Computed values

PBEsol run on Pb2Pt(310) surface in #140 finished: work function Φ = 4.0 eV
r2SCAN run on CuPdCa(101) surface in #62 finished: work function Φ = 2.8 eV
r2SCAN run on Nb3Ru4Zn in P4/mmm, (112) surface finished: work function Φ = 4.5 eV
r2SCAN run on CuSbS in Pnma, (201) surface finished: work function Φ = 4.6 eV
PBEsol run on Zr2Si(332) surface in #140 finished: work function Φ = 4.0 eV
r2SCAN run on SnPtSr(210) surface in #62 finished: work function Φ = 3.2 eV
r²SCAN+rVV10 run on VCr2C2 in Cmcm, (130) surface, no spin finished: work function Φ = 4.5 eV
r2SCAN run on IrRu7O16(114) surface in #71 finished: work function Φ = 5.3 eV
r2SCAN run on Ti2ZrN(10-13) surface in #194 finished: work function Φ = 4.0 eV
r2SCAN run on La5Ru2 in C2/c, (111) surface finished: work function Φ = 2.5 eV
r2SCAN run on HfSc2Se4(201) surface in #65 finished: work function Φ = 3.6 eV
r2SCAN run on SrCu3Si2 in P6/mmm, (11-21) surface finished: work function Φ = 2.7 eV
r²SCAN+rVV10 run on Nb2C(101) surface in #62 finished: work function Φ = 3.7 eV
r2SCAN run on Ga2Pd2Mg7(113) surface in #12 finished: work function Φ = 3.8 eV
r2SCAN run on Cr3CN(130) surface in #63 finished: work function Φ = 4.2 eV
r2SCAN run on Al3NiHf2(11-20) surface in #166 finished: work function Φ = 4.2 eV
r²SCAN+rVV10 run on Sc4SeS3 in Cmmm, (201) surface finished: work function Φ = 2.8 eV
r2SCAN run on Au4YSi2(151) surface in #65 finished: work function Φ = 4.6 eV
r²SCAN+rVV10 run on Sr3NiZn2 in Pnma, (101) surface finished: work function Φ = 2.6 eV
r2SCAN run on PdBi3 in Im-3, (100) surface finished: work function Φ = 4.2 eV
r2SCAN run on Hf6C(11-21) surface in #162 finished: work function Φ = 3.9 eV
r2SCAN run on Sc4Si2N(001) surface in #139 finished: work function Φ = 3.2 eV
r2SCAN run on pyrite-type RhTe2(210) surface finished: work function Φ = 4.8 eV
r2SCAN run on Mn2Pd7Sn3 in P-3m1, (11-20) surface finished: work function Φ = 4.5 eV